Computed values

We ran HSE06 on the (010) surface of CdHg4SeTe4 (Imm2) (9.1 Å film) and found that its calculated bandgap energy is 1.33 eV. We ran HSE06 on the Nb4VSn2 (10-11) surface (#166) (8.0 Å film) and found that its calculated bandgap energy is 0.00 eV. We ran HSE06 on the Ir8Cu (110) surface (#139) (11.4 Å film) and found that its calculated bandgap energy is 0.00 eV. We ran HSE06 on the (0001) surface of MoPt3Ni3 (P63/m) (4.3 Å film) and found that its calculated bandgap energy is 0.00 eV. We ran N12-SX on TiHfPt2Se8 (P2/m) and found that its calculated bandgap energy is 0.57 eV. When the CsRbSb2S4 (100) surface (#5) (11.8 Å film) is calculated with HSE06, the calculated bandgap energy is 2.51 eV. When Cd2Nb2O7 (cadmium niobate) (#12) is calculated with optB88-vdW, the calculated bandgap energy is 3.21 eV. When the Hf2AlC MAX phase (11-20) surface (#194) (6.5 Å film) is calculated with r2SCAN, the calculated bandgap energy is 0.00 eV.